Computed values

Formula	Space group	Theory	Result
Rb3TiBr6	P21/c	r2SCAN+U+rVV10	electron mass 2° off the ab-plane normal 19 m_0; b-axis electron effective mass 35 m_0
Y2RhSbO7	Imma	r²SCAN	b-axis electron effective mass 0.63 m_0; electron mass parallel to the c-axis 0.72 m_0; electron effective mass along a 1.5 m_0
MnInO3	P21/m	r2SCAN+U	b-axis electron effective mass 0.42 m_0; electron mass 6° off the ab-plane normal 0.43 m_0; electron effective mass me* at 6° from a 0.99 m_0
RbLi2OsCl8	P-1	r2SCAN+rVV10	electron effective mass me* at 3° from c 33 m_0
C7H6N4	P2_1/c	r2SCAN+rVV10	electron effective mass me* at 5° from a 3.6 m_0; b-axis electron effective mass 4.4 m_0; electron mass 5° off the ab-plane normal 10 m_0
CsAgI2	I4/mcm	r2SCAN+rVV10	conduction-band effective mass parallel to the ab plane 0.42 m_0; electron mass parallel to the c-axis 0.25 m_0
Li2TlScCl6	R-3	r2SCAN+rVV10	conduction-band effective mass parallel to the ab plane 3.0 m_0; electron mass parallel to the c-axis 2.4 m_0
NaIBr4	C2/c	r2SCAN+rVV10	electron effective mass me* at 10° from a 1.3 m_0; b-axis electron effective mass 1.6 m_0; electron mass 10° off the ab-plane normal 25 m_0
CaMg5S6	C2/m	r²SCAN	me* at 4° from the (100) plane normal 0.44 m_0; electron effective mass me* at 4° from c 0.45 m_0; b-axis electron effective mass 0.55 m_0
Ba3Pb2(BO3)3Cl	C222_1	r²SCAN	b-axis electron effective mass 1.2 m_0; electron mass parallel to the c-axis 3.1 m_0; electron effective mass along a 6.0 m_0
KAsF6	R-3m	r²SCAN	conduction-band effective mass parallel to the ab plane 0.90 m_0; electron mass parallel to the c-axis 0.88 m_0
Rb2Sn2BiSb	P3m1	r2SCAN+rVV10	conduction-band effective mass parallel to the ab plane 0.11 m_0; electron mass parallel to the c-axis 0.12 m_0
LaAgCu2F8	I-4	r²SCAN	conduction-band effective mass parallel to the ab plane 5.7 m_0
Ca3(SeO3)2Cl2	C2	r²SCAN	conduction-band effective mass along the [10−1] axis 1.7 m_0; electron mass 26° off the ab-plane normal 3.2 m_0; b-axis electron effective mass 3.4 m_0
Cs4Re6Se13	C2/c	r2SCAN+rVV10	electron mass 2° off the ab-plane normal 1.3 m_0; b-axis electron effective mass 1.9 m_0; electron effective mass me* at 2° from a 6.8 m_0
rhombohedral BaBiO3	R-3	r²SCAN	conduction-band effective mass parallel to the ab plane 0.23 m_0; electron mass parallel to the c-axis 0.33 m_0
Pa(HPO3)2	P-3m1	r2SCAN+rVV10	conduction-band effective mass parallel to the ab plane 3.7 m_0
Na4PtSc3O8	C2/m	r²SCAN	electron effective mass along a 1.2 m_0; b-axis electron effective mass 4.2 m_0; effective electron mass along c* 27 m_0
LaCmO2Cl2	P4mm	r²SCAN	conduction-band effective mass parallel to the ab plane 0.94 m_0; electron mass parallel to the c-axis 1.7 m_0
BaLaMnSnO6	Cm	r2SCAN+U	me* at 6° from the (100) plane normal 0.92 m_0; b-axis electron effective mass 1.1 m_0; electron effective mass me* at 6° from c 1.7 m_0
GaAlVF6	P312	r2SCAN+U	conduction-band effective mass parallel to the ab plane 1.0 m_0; electron mass parallel to the c-axis 1.4 m_0
Cs2CdI3Br	Immm	r2SCAN+rVV10	b-axis electron effective mass 0.36 m_0; electron effective mass along a 0.42 m_0; electron mass parallel to the c-axis 0.92 m_0
CaFeF4	C2/c	r2SCAN+U	electron effective mass me* at 8° from c 4.2 m_0; me* at 8° from the (100) plane normal 7.6 m_0; b-axis electron effective mass 10 m_0
C6H7BrO4	P21	r2SCAN+rVV10	b-axis electron effective mass 5.5 m_0; electron effective mass at 3° from [101] 19 m_0